Calculated properties

Calculations on gaseous Mo(NtBu)(OH)2⁺ (doublet, cation of: (tert-butylimido)dihydroxomolybdenum) with ωB97X-D3(BJ) yield a Mo-N distance of 1.667 Å, a Mo-O distance (center to ligand) of 1.824 Å, a N-Mo-O angle of 111 degrees and a O-Mo-O angle of 124 degrees.

With ωB97X-D3(BJ), we obtain for gaseous Mo(NtBu)F (name: (tert-butylimido)fluoromolybdenum) a Mo-N distance of 1.721 Å, a Mo-F distance of 1.923 Å and a F-Mo-N angle of 156 degrees.

Calculations on the gas-phase ligand exchange MoO2F2 + SiH3N(CH3)2 → MoO2(N(CH3)2)F + SiH3F with ωB97X-D3(BJ) yield a Mo-N distance (new bond in the first product) of 1.90 Å, a Mo-N Mayer bond order (new bond in the first product) of 1.02, a Hirshfeld charge on the Mo in the first product of 0.97 e, a Si-F distance (new bond in the second product) of 1.61 Å, a Si-F Mayer bond order (new bond in the second product) of 1.06 and a Hirshfeld charge on the Si in the second product of 0.43 e.

Calculations on gaseous Mo(NtBu)Br2⁺ (doublet, cation of: dibromo(tert-butylimido)molybdenum) with ωB97X-D3(BJ) yield a Mo-N distance of 1.652 Å, a Mo-Br distance (center to ligand) of 2.333 Å, a Br-Mo-Br angle of 118 degrees and a Br-Mo-N angle of 106 degrees.